Simulation summary

formula; space group; system; method; remark; result
Ta2Si; I4/mcm; Ga substituting for Ta, 1 in 16; HISS; -; electronic density of states near the Fermi level (within about 0.4 eV) 0.377 states/eV per atom
(10-10) CoPt5 surface; P-62m, hexagonal; 16.4 Å thick layer; HSE06 hybrid DFT; -; calculated energy band gap 0.00 eV
HfIn2; P4/mmm, tetragonal; neutral Hf vacancy (V_Hf), 24-atom host supercell, Hf-rich regime; HSE06 hybrid DFT; doubtful: it includes the strain energy of another functional's geometry; formation energy E_f 1.46 eV
Ba2MgF6; P-3m1; (10-10) surface, 5.0 Å film; GW (G0W0@PBEsol); doubtful; calculated energy band gap 8.08 eV